{"compound": "amorphous InGaZnO4", "system": "O atom (of a hydroxyl; neighbours Zn at 1.95 Å (which has 4 O), In at 2.11 Å (6 O), In at 2.41 Å (6 O); H at 0.979 Å; 0.98 Å from the defect) at interstitial H (charge +1; as a hydroxyl; nearest metals Zn at 2.3 Å, Zn at 2.5 Å, In at 2.5 Å, In at 2.6 Å and In at 2.8 Å)", "method": "r²SCAN", "remark": "not checked against measurements; a learned potential made the glass; without the cell's charged background, about 0.2 eV higher per unit of positive charge; with the core hole its sign may differ", "initial-state O 1s binding-energy shift (relative to its element's mean in the defect-free film) [eV]": 0.40, "initial-state O 1s binding-energy shift (relative to the same atom without the defect) [eV]": 0.79}